{"formula": "rhombohedral CaInCl₃ (calcium indium chloride)", "sg": "R3m, rhombohedral", "xc": "DFT (PBEsol)", "single-crystal elastic constant C33 [GPa]": 27.47, "single-crystal elastic constant C44 [GPa]": 14.77, "polycrystalline Poisson's ratio ν (Hill average)": 0.307, "longitudinal sound velocity vl (polycrystalline) [km/s]": 3.505, "transverse wave speed cT in a polycrystalline solid [km/s]": 1.849, "Debye temperature ΘD from the average sound velocity [K]": 196.5}
{"formula": "trigonal Ca₂PdAu₃Cd₂ intermetallic", "sg": "P3m1, trigonal", "xc": "r2SCAN meta-GGA", "single-crystal elastic constant C33 [GPa]": 103.4, "single-crystal elastic constant C44 [GPa]": 24.89, "polycrystalline Poisson's ratio ν (Hill average)": 0.362, "longitudinal sound velocity vl (polycrystalline) [km/s]": 3.337, "transverse wave speed cT in a polycrystalline solid [km/s]": 1.554, "Debye temperature ΘD from the average sound velocity [K]": 187.0}